According to transition-state theory on optB88-vdW//r2SCAN+rVV10, the reaction O-H* + Ru(EtCp)2 → O-Ru(EtCp)* + EtCpH (Ru(EtCp)2 = bis(ethylcyclopentadienyl)ruthenium) on amorphous HfO2 with 6.7 OH/nm² (1.19 nm² supercell, gas pressure 10 Pa) (remark: r2SCAN+rVV10 missed its lab check on sticking probabilities; crowded by its periodic images; one patch of a glass that a learned potential made) has a log10(net TOF / s⁻¹) at 150 °C, without competing reactions of -12.5, a log10(net TOF / s⁻¹) at 250 °C, without competing reactions of -7.1, a log10(net TOF / s⁻¹) at 350 °C, without competing reactions of -5.5 and a log10(net TOF / s⁻¹) at 450 °C, without competing reactions of -4.9.
At the HSE06 on r2SCAN geometries level, an In atom (neighbours O at 2.03, 2.07, 2.11, 2.32 and 2.49 Å; nearest metal Zn at 3.14 Å; 4.53 Å from the defect) at an O vacancy (charge +1; the missing O was bonded to 1 In and 2 Zn; nearest metals Zn at 1.7 Å, In at 1.9 Å, Zn at 2.3 Å, In at 3.3 Å and Zn at 3.3 Å) in amorphous InGaZnO4 generated with a cooling rate of 270 K/ps (remark: not checked against measurements; a learned potential made the glass; it may ionize in a larger cell; this method's Ga and In couplings were 30 to 70% too small in two measured radicals; the isotropic part lacks core polarization; this form is never the stable one in HSE06) shows a ¹¹⁵In hyperfine tensor average (Axx + Ayy + Azz)/3 of 52.7 MHz, a ¹¹⁵In hyperfine coupling tensor principal component (smallest in magnitude) of 51.7 MHz, a middle eigenvalue of the In-115 hyperfine matrix (ordered by magnitude) of 52.1 MHz and a principal ¹¹⁵In hyperfine coupling constant of greatest magnitude of 54.2 MHz.
According to harmonic transition-state theory on r2SCAN+rVV10//rev-vdW-DF2, the reaction Ni(dmap)* → Ni(CH3N(CH3)CH2C(CH3)O)* + H* on Si-terminated NiSi2(111) (dmap: 1-dimethylamino-2-propoxide) (remark: the same calculation in rev-vdW-DF2 missed its lab check on barriers; the barrier may be too low, as DFT didn't follow the whole path) has a log10 k_fwd (s⁻¹) at 200 °C of -1.6, a log10 k_fwd (s⁻¹) at 300 °C of 1.0, a log10 k_fwd (s⁻¹) at 400 °C of 2.9 and a 300 °C reverse rate constant per site at unit coverages, log10(k/s⁻¹) of 6.7.
At the RPBE//r2SCAN+rVV10 level, the etch step (*Si)3Si• + CF3I(g) → (*Si)3SiI + CF3(g) (the dangling bond taking I from CF3I) on Si(111) with one F bonded to every outermost Si atom (periodic surface cell, 1.15 nm² in area) (remark: not checked against measurements) shows a reactant adsorption energy before reaction (negative means binding) of 0.13 eV, a ΔE (separated reactants → separated products) of -0.32 eV, a final-state energy before desorption, relative to the separated reactants of -0.18 eV and an energy of the desorbed gaseous product relative to its adsorbed state of -0.14 eV.
At the r2SCAN-D4//ωB97X-D3(BJ) level, the gas-phase dissociative ionization e⁻ + Si(OH)3(OMe) → Si(OH)2(OMe) + OH⁺ + 2 e⁻ (remark: not checked against measurements) shows a thermochemical threshold Eth(0 K) of 18.60 eV.
According to transition-state theory on HSE06-D3(BJ)//r2SCAN+rVV10, the reaction SiH2Cl2(g) → SiHCl2* + H* (dissociative adsorption; SiHCl2 goes to the C atom and H to the Si atom) at the two atoms of one dimer (bare Si and bare C) on clean Si(001) 2×1 (slab model with a 2.36 nm² lateral cell) (remark: r2SCAN+rVV10 missed its lab check on barriers) has a log10(rate/s⁻¹) per free site from the gas at 1 Torr, 400 °C of 4.4, a log10(rate/s⁻¹) per free site from the gas at 1 Torr, 600 °C of 3.8, a log10(rate/s⁻¹) per free site from the gas at 1 Torr, 800 °C of 3.4, a log10(rate/s⁻¹) per free site from the gas at 1 Torr, 1000 °C of 3.1, a log10 of the rate constant in s⁻¹ from the adsorbed state at 400 °C of 10.3 and a log10 of the rate constant in s⁻¹ from the adsorbed state at 600 °C of 10.6.
According to r2SCAN, nickel-site hafnium (Hf_Ni) in B2 NiAl (space group Pm-3m, no. 221) (remark: not checked against measurements) has a diagonal component of the isotropic elastic dipole tensor, P11 = P22 = P33 (positive for lattice expansion) of 17.8 eV.
According to r2SCAN, Ga substituting for Ta in amorphous Ta4N5 (unweighted average over sites) (remark: not checked against measurements; a learned potential made the glass; only 1 site gave a value; sites were chosen for an easy hop of the host's atom) has a difference in vacancy-mediated diffusion activation energy from Ta self-diffusion, taken as barrier difference less vacancy binding energy of -0.52 eV.
At the transition-state theory on HSE06-D3(BJ)//r2SCAN+rVV10 level, the etch step (*O)2Si(OH)2 + H2O(g) + H2O(g) → (*O)Si(OH)3 + *OH + H2O(g) (H2O breaking the Si-O back bond, with a second H2O as the proton's relay; once the site has reacted with 1 H2O) on amorphous SiO2 with a surface OH density of 4.1 nm⁻² (four-coordinate Si site, Si-O = 1.62/1.63/1.63/1.64 Å in the initial state, 1.63 Å bond dissociates, 1.45 nm² periodic cell) (remark: r2SCAN+rVV10 missed its lab check on barriers; a higher saddle may lie on the way; one patch of a glass that a learned potential made; one site of one small amorphous model; the surface is metastable, as it has a lower form) shows a log10 of the rate constant in s⁻¹ for reaction from the adsorbed state at 25 °C of -11.3, a log10 of the rate constant in s⁻¹ for reaction from the adsorbed state at 250 °C of -1.9 and a log10 of the rate constant in s⁻¹ for reaction from the adsorbed state at 600 °C of 3.0.
At the B2GP-PLYP-D3(BJ)//ωB97X-D3(BJ) level, gaseous TaCl4(NC4H8) (name: tetrachloro(pyrrolidino)tantalum) (remark: not checked against measurements) shows a vertical ionization energy of 9.52 eV, an adiabatic IP of 8.40 eV, a vertical first electron affinity of 1.48 eV, an EA_adiab of 1.80 eV and a vertical detachment energy of the anion of 2.11 eV.
According to optB88-vdW//rev-vdW-DF2, ZrAl3(103) (space group I4/mmm, no. 139) (outer planes as cut: Al/Al/Zr/Al at depths of 0.0/0.4/0.8/1.2 Å, axes: 4.0 × 4.0 × 17.3 Å) (remark: not checked against measurements) has an electron work function of 4.0 eV. In the lab, ZrAl3 (phase not stated) shows a work function of 3.31 eV (1400 K, approximate).
At the PBEsol level, lanthanum and niobium co-doped Hf0.5Zr0.5O2, monoclinic P21/c polymorph, 12.5% and 12.5% of cation sites respectively (σ = 0, single SQS configuration, Hf12Zr12La4Nb4O64) shows a mean static relative permittivity at constant strain of 23.1, a smallest principal static relative permittivity, strain-clamped of 18.3, a middle eigenvalue of the static dielectric tensor at fixed strain of 24.1 and a largest principal static dielectric constant at fixed strain of 26.9.
According to r2SCAN-D4//ωB97X-D3(BJ), gaseous WF5(SMe) (name: pentafluoro(methanethiolato)tungsten) (remark: not checked against measurements) has a vertical ionization energy of 10.18 eV, an adiabatic IP of 9.33 eV, a vertical first electron affinity of 2.23 eV, an EA_adiab of 2.78 eV and a vertical detachment energy of the anion of 3.08 eV.
According to G₀W₀@r2SCAN + r2SCAN relaxation energies, scandium-site antimony (Sb_Sc) in ordered Sc0.125Al0.875N (space group Cm, no. 8) (chemically ordered alloy) (remark: the host's gap may be too narrow; not converged with the cell's size; not checked against measurements) has an ε(-/0) − Ev of 5.16 eV.
According to ωB97M-V/SMD//B3LYP-D4 with 12 explicit outer waters, [Co(C3H3O4)(H2O)5]⁺(aq) (octahedral, quartet, ligand bound by 1 carboxyl O, protonated at carboxyl O; ligand, in any protonation state: malonate) has a total IAO charge of the explicit outer hydration shell of 0.41 e.
At the collision-limit rate theory on PBE0-D3(BJ)//ωB97X-D3(BJ) level, the gas-phase ligand-exchange reaction NbBr5 + Al(CH3)2Cl → NbBr4Cl + Al(CH3)2Br (remark: not checked against measurements; no saddle was found, and the real rate may be far lower) shows a decadic logarithm of an upper limit on the reaction rate constant in cm³ per molecule per second at 100 °C in the high-pressure limit of -9.9, a decadic logarithm of an upper limit on the reaction rate constant in cm³ per molecule per second at 200 °C in the high-pressure limit of -9.8, a decadic logarithm of an upper limit on the reaction rate constant in cm³ per molecule per second at 300 °C in the high-pressure limit of -9.7 and a decadic logarithm of an upper limit on the reaction rate constant in cm³ per molecule per second at 400 °C in the high-pressure limit of -9.7.
According to LDA on r2SCAN+rVV10 geometries, a free-standing (010) film of 12 cation layers cut from θ (C2/m) Al2O3 (indexed on a 11.8 × 2.9 × 5.6 Å cell, bare) (remark: not checked against measurements) has a γ_surf (mean of both faces) of 2.2 J/m^2, an energy relative to the bulk α (corundum, R-3c) phase of 492.4 meV per cation, an energy of the crystal that it was cut from relative to the bulk α (corundum, R-3c) phase of 127.8 meV per cation and a size of the vacuum-level shift from one face to the other of 0.13 eV.
According to r2SCAN+rVV10, a free-standing (001) film of 8 cation layers cut from polar orthorhombic (Pca21) Hf0.5Zr0.5O2 (polar axis c, Hf and Zr in alternate planes, with 1 × (F⁻ added on the positive face and O replaced by F on the negative face) per 26 Å² cell) (remark: not checked against measurements) has a distance between cation planes 7 and 8, counting from the positively polarised side of 2.506 Å.
At the r2SCAN level, polar o-HfO2 with 6.25% of the cations replaced by Ce ((001) film with εxx = εyy = +1% in the film plane, one quasirandom Hf30Ce2O64 supercell, monodomain, index 1 for the long axis, index 3 for the polarization direction relative to fluorite) (remark: not checked against measurements) shows an elastic stiffness coefficient c44 (Voigt notation) of 91 GPa, an elastic stiffness coefficient c55 (Voigt notation) of 77 GPa and an elastic stiffness coefficient c66 (Voigt notation) of 116 GPa.
At the HSE06 level, silicon-site osmium (Os_Si) in beta-Si3N4 (overall spin moment 2 μB when the defect charge is -4, 1 μB when it is -5, metastable arrangement when it is -5) (remark: one charge is never the lowest (negative U); the spin is unsure; an unsure charge correction; such values missed their lab check) shows a PL FWHM (0 K, hole capture, initial charge -5) of 0.47 eV.
At the r2SCAN+rVV10 level, the etch reaction LaCl3(s) + HI(g) → LaCl2I(g) + HCl(g) of LaCl3 bulk phase (space group P63/m) shows an overall ΔE per removed atom of 3.51 eV.
At the r2SCAN+rVV10 level, an unbroken, regular Si-O bond in the vicinity of the a-SiO2-on-a-InGaZnO4 interface (model no. 2) (2.1 Å into the amorphous SiO2 from interface 1, total charge 0, reaction: Si-O + H2 → Si-H + H-O) (remark: one path at one site in one model; may include a change elsewhere in the stack; the reactants have a lower arrangement; not checked against measurements) shows an initial-state energy, EIS, with the lone neutral site and H2 in the gas phase as the energy zero of 0.04 eV.
According to CCSD(T)//ωB97X-D3(BJ), the gas-phase dissociation CrO3 → CrO2 + O (remark: not checked against measurements; some of this molecule's thresholds have a large triples correction) has a BDE at 0 K of 4.88 eV.
At the RPBE//r2SCAN+rVV10 level, the reaction GeH4(g) + Cl* → H* + GeH3Cl(g) (exchange with a surface group; the two bonds swap partners) at a surface Ge atom on Cl-covered Ge(001)-2×1 (2.56 nm² cell) (remark: not checked against measurements) shows a transition-state energy relative to the adsorbed state of 1.67 eV, an apparent barrier referenced to separated reactants of 1.87 eV, a reverse activation energy from the adsorbed products of 1.25 eV and an overall energy barrier including desorption (largest rise from any state to a later one) of 1.87 eV.